Ta3Mo3S5NSe6, sheet, middle pair / r2SCAN+SOC (remark: doubtful: the cells may differ in a second way, such as a distortion that only some of them made, so their differences needn't come from the stated change) / density of states within about 0.4 eV of the Fermi level 0.409 states/eV per atom
tetragonal PtLi$_{2}$F$_{6}$ in P4$_{2}$/mnm, tetragonal, neutral Pt monovacancy, 36-atom cell / DD-PBE0 (remark: doubtful: the k-mesh, or the interpolation on it, may be too coarse) / calculated gap between filled and empty levels 1.480 eV